DFT results

CuPt-ordered GaAs0.5Sb0.5 (R3m), neutral missing As atom, 28-site supercell by PBEsol -> mean outward shift of the defect site's first shell of neighbours -0.625 Å, largest shift of a host atom 2.361 Å
ordered ZnHf0.5Zr0.5O3 (R3) by PBEsol -> energy of mixing from ZnZrO3 and ZnHfO3 in the R3c structure 0.428 meV/atom